Calculated properties

| Crystal | Space group | Functional | Cohesive energy [eV per atom] | experiment |
|---|---|---|---|---|
| ZnTe | - | AFQMC | 2.465 | cohesive energy = 104.6 kcal/mol (atomization energy per formula unit) |
| ZnNaBN2 | I-4m2 | AFQMC | 4.051 | - |
| AlAsGeSe | P3m1 | AFQMC | 3.762 | - |
| BaC2 | C2/c | AFQMC | 5.771 | - |
| BSF | Amm2 | AFQMC | 4.816 | - |
| RbH | P6_3/mmc | AFQMC | 1.802 | RbH (Fm-3m): cohesive energy = 1.82 eV per atom |
| CsHSe | P21/m | AFQMC | 2.770 | - |
| TlCaSCl | R3m | AFQMC | 3.928 | - |